Formula; Symmetry; System; Theory; Result
Nb2S8TaW; Pmm2; -; r²SCAN+D3(BJ); near-Fermi-level density of states (DOS, window half-width ≈ 0.4 eV) 0.502 states/eV per atom
Br6Rb2Zr; -; film with its surfaces parallel to the (111) planes, slab thickness of about 12 Å, indexed in the ordered cell, Rb atoms nearest the surface replaced with Cs; HSE; calculated band-gap energy 3.9 eV
SSb4SeTe4; Cm; -; HSE06@PBE; calculated band-gap energy 0.7 eV
ILaPt; P-3m1; freestanding sheet, 2 monolayers; HSE06+D3; conduction band minimum below the vacuum level 3.8 eV